| compound | case | theory | remark | areal density of contacts from the film's Hf to the electrode's Al [per nm²] | shortest length of contacts from the film's Hf to the electrode's Al [Å] | mean length of contacts from the film's Hf to the electrode's Al [Å] | areal density of contacts from the film's Zr to the electrode's Al [per nm²] | shortest length of contacts from the film's Zr to the electrode's Al [Å] | mean length of contacts from the film's Zr to the electrode's Al [Å] |
|---|---|---|---|---|---|---|---|---|---|
| polar Pca2_1 Hf$_{0.5}$Zr$_{0.5}$O$_{2}$(001) slab between two RuAl(110) electrodes held at the same potential | 8 cation planes thick, ordered alloy, CsCl-type RuAl strained to fit the film, abrupt single-domain model, polarization counted from cubic fluorite, with 1 O added for each outermost cation at its top interface, polarized away from the top interface, at the interface that the polarization points away from | r2SCAN+rVV10 | not checked against measurements; an electrode reconstructed | 3.8 | 2.96 | 3.19 | 6.3 | 3.01 | 3.25 |